Compound & Symmetry & System & Theory & Remark & Result \\
\hline
N_O near the interface of the SiO$_2$-capped polar faces of GaN & - & 6.0 Å into the amorphous SiO2 from interface 2, the N face, (000-1), of GaN against SiO2, at a site bonded to 2 Si & HSE06 hybrid DFT & one site in one model & integrated spin density in charge state +3 0.00 μ_B; nearest-neighbor distance of the N atom, to O, charge state +3 1.188 Å; IAO partial charge on N (charge state +3) -0.15 e \\
AlN(0001) surface with three F atoms per four surface Al atoms & - & surface Al atom (bonded to 3 N and F; 1.8 Å below the adsorbate-free surface's top heavy atom) beside intact adsorbed InMe3, coverage 1.00 per nm² & HSE06 ΔSCF on r2SCAN+rVV10 geometries & its lab check passed, but had no case like this; the slab has an unscreened polarization field; partly dissociated, with a bond stretched by over 18%; the slab's own field lowers the top's lines by roughly 0.55 eV against the substrate's; at best metastable, as a reacted form is lower; a bond of the surface opens & XPS chemical shift of Al 2p3/2 from the substrate component 0.92 eV \\
Ni at the Σ13 (510)[001] STGB in fcc Cu & - & one solute atom per 0.98 nm² & RPBE & only its sign in r2SCAN was checked against measurements & Rice-Wang ΔW$_{sep}$ per solute, most favorable free-surface site on either side of the fracture (< 0 embrittling) -0.01 eV \\
monoclinic hafnium(IV) oxide & - & Ba$_{\mathrm{Hf}}$-V$_{\mathrm{O}}$ pair, charge -3, spin 1/2, on the O site with 3 Hf at a mean 2.08 Å, about C1 symmetry, nucleus: O with 4 Hf at 2.13 to 2.23 Å, 5.32 Å from the atom with the most spin & DD-PBE0 on HSE06 geometries & - & isotropic hyperfine parameter a for ¹⁷O -8.68 MHz; anisotropic ¹⁷O hyperfine coupling constant b (A∥ = a + 2b) -0.80 MHz; electric quadrupole interaction constant eQV_zz/h of O-17 -1.09 MHz; Voronoi atomic spin population ρ 0.004 electrons \\
short-circuited Ru(0001)/Hf$_{0.5}$Zr$_{0.5}$O$_2$(111)/Ru(0001) capacitor with a polar Pca2_1 film & - & 6 cation planes thick, ordered alloy, hcp Ru strained to fit the film, abrupt single-domain model, polarization counted from cubic fluorite, with Hf in place of all the outermost cations at its top interface, at the bottom electrode & PBEsol with a finer k-mesh on r2SCAN+rVV10 geometries & the same calculation in r2SCAN+rVV10 missed its lab check; includes any change in the interface's bonding & electron barrier change ΔΦ$_n$ upon polarization switching (away from the electrode minus toward it) -0.19 eV \\
bimolecular oxidative-addition reaction between CoCl$_2$(g) and CH$_4$(g) producing CoH(CH$_3$)Cl$_2$(g) & - & - & CCSD(T)//ωB97X-D3(BJ) & the same calculation in ωB97M-V missed its lab check on activation energies; the saddle lies below the product; a large T1 diagnostic; its basis overbinds saddles with such heavy atoms, so the barrier is probably too low & enthalpic barrier at 298 K from infinitely separated reactants along the doublet reaction path 167.9 kJ/mol \\
gaseous Ta(CH3)2Br3 & - & - & ωB97X-D3(BJ) & - & permanent dipole moment 1.22 D \\
porous organosilicate glass (SiCOH) with a CH3:Si ratio of 2:3 (Si$_{27}$C$_{18}$O$_{45}$H$_{54}$ model) & - & reaction Si-CH3 + CH3OH → Si-OCH3 + CH4 of one molecule with one Si-CH3 bond, at one 1.83 Å bond picked as typical, with the attacked Si bonded to 3 O and 1 C, and the leaving C to 3 H and 1 Si at angles of 110°, 110° and 112° to the bond & r2SCAN+rVV10 & the glass is a bond-switching model & ZPE correction to the energy of the reactant complex (relative to the isolated molecule and pristine glass) 0.03 eV; zero-point energy correction to the transition-state energy relative to the free gas and the empty glass -0.09 eV; ZPE of products minus ZPE of reactants (free gas and empty glass as reactants, by-product removed to the gas phase) -0.01 eV \\
cleavage of the Ga–O bond by H$_3$PO$_4$ in water for the GaCl$_2$(H$_2$O)-OGa(OH)$_2$(H$_2$O) cluster model of Ga$_2$O$_3$ & - & 3 further explicit waters, etchant at 1 mol/L, a path on which the metal first binds the new group & r2SCAN-D4/SMD//B3LYP-D4 & this method missed its lab check; includes the metal's uptake of water; the metal may hold too few waters; forms with a further bridge, which can be much lower, were left out & reactant-complex free energy at 25 °C, referenced to the free reactants -25.1 kJ/mol; Gibbs energy of activation Δ‡G for TS1 measured from the isolated reactants (formation of the Ga-O bond, 25 °C) -9.8 kJ/mol; free energy of the second transition state (Ga–O bond breaking) relative to the isolated reactants at 25 °C -5.2 kJ/mol; Gibbs free energy of the product complex relative to the separated reactants at 25 °C -39.2 kJ/mol \\
bilayer of a-Al$_2$O$_3$ on top of a-In$_3$GaZn$_2$O$_8$ & - & O atom (bonded to 3 Al at 1.77 to 1.97 Å; 2.8 Å from the defect's centre; 2.6 Å into the amorphous Al2O3 from the interface) at an O vacancy (charge 0; 4.2 Å into the amorphous Al2O3 from the interface) in a stack & HSE06 ΔSCF & atoms' shifts narrowly missed their lab check; one small model of the interface & O 1s chemical shift from the average binding energy in the bulk-like region of the amorphous Al$_2$O$_3$ in the absence of the defect 0.05 eV \\
Si0.5Ge0.5(100)-(2×1), with one H on each dimer atom & - & etch step (*Ge)GeH3 → *GeH + GeH2(g) (GeH2 leaving; once the site has reacted with 2 H2), 1.22 nm² cell & HSE06-D3(BJ)//r2SCAN+rVV10 & its k-points omit Γ, so the gap may be too wide; one random arrangement of the alloy & theoretical initial thin-slab band gap including surface states 2.19 eV; highest occupied level of the slab relative to the vacuum level before reaction -5.31 eV; lowest unoccupied level of the slab relative to the vacuum level before reaction -3.12 eV \\
non-crystalline In–Ga–Zn oxide with [In]:[Ga]:[Zn] = 3:2:1 & - & O atom (bonded to 1 In, 1 Ga and 1 Zn; 2.65 Å from the defect) at interstitial H (charge -1; as H on metal; nearest metals In at 1.8 Å, Ga at 2.5 Å, Zn at 2.7 Å, In at 3.0 Å and Ga at 3.1 Å) & LAK on r2SCAN geometries & such values missed their lab check; a learned potential made the glass; usually not the lowest form at this charge & C_Q(¹⁷O) 4.95 MHz \\
hafnium(IV) silicate & I4$_1$/amd & N$_{\mathrm{O}}$ center, net spin 0 μB at charge +1 and 1 μB at charge 0 & HISS & one charge is never the lowest (negative U); the same atoms are lower as another defect; the spin is unsure; a lower electronic state was found; such values missed their lab check & vertical emission energy for radiative capture of an electron by the defect in charge state +1 0.86 eV; vertical excitation energy from the VBM to the defect level, initial charge state +1 7.35 eV \\
cleavage of SiF$_3$-SiH$_2$PH$_2$ at its Si-Si bond by OH⁻ in water, as a cluster model for phosphorus-doped silicon & - & 3 further explicit waters, etchant at 1 mol/L, associative path & ωB97M-V/C-PCM//B3LYP-D4 & this method missed its lab check; no saddle was found, so a constrained structure stands in for it & Gibbs energy of activation for TS1 measured from the separated reactants (Si-O formation and H transfer, 25 °C) 41.5 kJ/mol \\
Os & P63/mmc & Mn migration by the vacancy mechanism, on Os's site, paired with a vacancy of Os & PBEsol on r2SCAN geometries & the same calculation in r2SCAN missed its lab check on differences between solutes & diffusion activation energy at the equilibrium vacancy concentration 6.52 eV; extrinsic diffusion activation energy (fixed vacancy concentration) 3.04 eV \\
A-type lanthanum sesquioxide & - & Y$_{\mathrm{La}}$-V$_{\mathrm{O}}$ pair, charge +1, spin 1/2, on the O site with 6 La at a mean 2.73 Å, about Cs symmetry, nucleus: La with 7 O at 2.35 to 2.75 Å, 3.82 Å from the atom with the most spin & PBEsol on HSE06 geometries & the isotropic part lacks core polarization & ¹³⁹La isotropic hyperfine coupling constant 13.7 MHz; b(¹³⁹La) (A∥ = a$_{iso}$ + 2b) 0.15 MHz \\
a shorted capacitor of polar (Pca21) Hf0.5Zr0.5O2 (111) between Pt(111) electrodes & - & 6 cation planes thick, ordered alloy, fcc Pt strained to fit the film, abrupt single-domain model, polarization counted from cubic fluorite, with 1 O removed for each outermost cation at its top interface, polarized away from the top interface & PBEsol on r2SCAN+rVV10 geometries & not checked against measurements; an electrode reconstructed in the reference capacitor & top-interface n-type SBH change from its stoichiometric value -0.68 eV \\
tantalum(III) nitride & P$\bar{6}$m2 & vacancy-mediated Os diffusion, on N's site, paired with a vacancy of N & optB86b-vdW on r2SCAN geometries & not checked against measurements; activation energies built on it missed their lab check & barrier to migration parallel to the (001) plane 3.77 eV; upper bound on the barrier to 3D long-range migration, E$_m$ 4.64 eV; peak energy of the highest impurity–vacancy exchange step, measured from the most strongly bound impurity–vacancy pair 1.87 eV \\
gaseous SiF3(OEt) & - & name: ethoxytrifluorosilane & binary-encounter-Bethe (BEB) theory on Hartree-Fock orbitals with an ωB97M-V threshold & this method missed its lab check & peak electron-impact total ionization cross section (TICS) 10.8 Å² \\
gallium zinc oxide (amorphous, 1 Ga per 2 Zn) & - & O atom (bonded to 3 Zn; 2.75 Å from the defect) at an O vacancy with one H 3.8 Å away (charge -1; as H on metal; the missing O was bonded to 2 Ga and 1 Zn; the metals nearest to the vacant site are Zn at 1.7 Å, Ga at 1.8 Å, Zn at 2.1 Å, Zn at 2.4 Å and Zn at 2.8 Å) & HSE06 on r2SCAN geometries & such values missed their lab check; a learned potential made the glass; metals trap two of the electrons, and in HSE06 such forms are almost never as stable as charge +1 & C_Q(¹⁷O) 5.44 MHz \\
gaseous Pd(CO)4 & - & name: tetracarbonylpalladium & binary-encounter-Bethe (BEB) theory on G0W0 levels//ωB97X-D3(BJ) & not checked against measurements & peak electron-impact total ionization cross section (TICS) 18.1 Å²; electron kinetic energy at the ionisation cross-section peak (E$_{peak}$) 90 eV \\
gallium monophosphide & - & Nb$_{\mathrm{Ga}}$ center, charge +1, spin 1/2, about D2d symmetry, nucleus: P with 4 Ga at 2.35 to 2.37 Å, 5.94 Å from the atom with the most spin, mean of 4 alike & PBEsol on HSE06 geometries & the isotropic part lacks core polarization; in a test radical the isotropic part was over 25% off the all-electron value & isotropic component of the phosphorus-31 hyperfine tensor -1.13 MHz; anisotropic part of the ³¹P hyperfine tensor, (A∥ − a$_{iso}$)/2 -0.70 MHz \\
clean rutile TiO$_2$ (110) surface & - & ordered monolayer of the phosphonic acid C7H9O3P (R-PO(OH)2 → RPO3H* + H*, R = benzyl, H* on a surface anion) & BEEF-vdW on rev-vdW-DF2 geometries & this kind of calculation missed its lab check; sensitive to the slab's thickness; at one density or more, not every molecule is bonded to the surface; at one density or more, protons moved, so the layer isn't quite the equation's product & optimal packing density among 2.61, 3.49 and 5.23 (lowest energy per molecule) 2.61 molecules/nm² \\
Al$_3$Ni$_2$ & P$\bar{3}$m1 & vacancy-mediated Os diffusion, on Al's site, paired with a vacancy of Al & RPBE on r2SCAN geometries & not checked against measurements; activation energies built on it missed their lab check & barrier to migration parallel to the (001) plane 1.34 eV; upper bound on the barrier to 3D long-range migration, E$_m$ 1.43 eV; peak energy of the highest impurity–vacancy exchange step, measured from the most strongly bound impurity–vacancy pair 1.34 eV \\